CaMgCu2P2 (space group P-3m1), neutral interstitial phosphorus, supercell of 24 atoms | r²SCAN | largest shift of a host atom: 0.846 Å
RbO4Br (space group Pnma), neutral H interstitial, 48-atom cell | HSE | largest shift of a host atom: 0.681 Å
Ta3CrSe8 (space group P-6m2), neutral helium at an interstitial site, supercell of 36 atoms | rVV10 (remark: not the ground state) | largest shift of a host atom: 0.182 Å
As2SSe2 (space group P-1), neutral lithium at an interstitial site, supercell of 50 atoms | rVV10 | largest shift of a host atom: 1.007 Å
Ba2AgCu (space group P-1), neutral carbon at an interstitial site, supercell of 32 atoms | r²SCAN | largest shift of a host atom: 0.466 Å
NaBe4As3 (space group P4/mmm), neutral hydrogen at an interstitial site, supercell of 64 atoms | r²SCAN | largest shift of a host atom: 0.037 Å
CuIn2Bi2 (space group C2/c), neutral antisite indium on the bismuth sublattice, supercell of 30 atoms | r²SCAN | largest shift of a host atom: 0.285 Å
La2IrPd3Ga4 (space group P-4m2), neutral Pd interstitial, 30-atom cell | r²SCAN | largest shift of a host atom: 0.483 Å
TaNb2WSe8 (space group Pmm2), neutral interstitial tantalum, supercell of 24 atoms | r2SCAN+D3(BJ) | largest shift of a host atom: 0.178 Å
Y3Sc5N8 (space group C2/m), neutral Sc interstitial, 32-atom cell | r²SCAN (remark: doubtful: the result may have an error that comes from the set-up or the analysis) | largest shift of a host atom: 1.819 Å
MnFe14Ge (space group Cmmm), neutral vacancy on the iron sublattice (site 6 of 6), supercell of 32 atoms | r²SCAN | largest shift of a host atom: 0.250 Å
Co3Ni4Cu (space group P2/m), neutral carbon at an interstitial site, supercell of 32 atoms | r²SCAN | largest shift of a host atom: 0.184 Å
La3Pd (space group Cmcm), neutral interstitial lanthanum, supercell of 24 atoms | r²SCAN | largest shift of a host atom: 0.363 Å
B6P5As (space group Cm), neutral interstitial arsenic, supercell of 24 atoms | r²SCAN | largest shift of a host atom: 1.207 Å
Hf4ZnN2S (space group P-6m2), neutral interstitial nitrogen, supercell of 32 atoms | r²SCAN | largest shift of a host atom: 0.220 Å
Pd3Cu5 (space group Cmmm), neutral oxygen at an interstitial site, supercell of 32 atoms | r²SCAN | largest shift of a host atom: 0.480 Å